compound & symmetry & case & theory & remark & resistivity of a 5 nm wide square wire at 295 K [μΩ-cm] & resistivity of a 10 nm wide square wire at 295 K [μΩ-cm] & resistivity of a 20 nm wide square wire at 295 K [μΩ-cm] & resistivity of a 50 nm wide square wire at 295 K [μΩ-cm] \\
\hline
Nb₃B₄ & Immm & monocrystalline, zero surface specularity, mean over crystallographic orientations & r2SCAN with spin–orbit coupling + a Boltzmann size-effect model & not checked against measurements; its bulk resistivity comes from a calculation that missed its lab check & 31.0 & 20.4 & 15.0 & 11.9 \\